Simulation summary

Mg6AuGa in I4/mmm, (100) surface, 4.9 Å film by PBEsol -> surface formation energy 0.71 J m⁻²
CoCu$_{3}$In$_{6}$ in #156, (11$\bar{2}$0) facet, 4.5-Å-thick slab by r²SCAN -> surface formation energy 0.79 J m⁻²
PtPd3Bi8 in R-3, (0001) surface, 11.7 Å film by HISS (remark: doubtful: it includes the strain energy of another functional's geometry) -> surface formation energy 0.75 J m⁻²
TaMoSi in #62, (100) facet, 3.4-Å-thick slab by PET-MAD-S 1.6 (machine-learned potential) -> surface formation energy 2.83 J m⁻²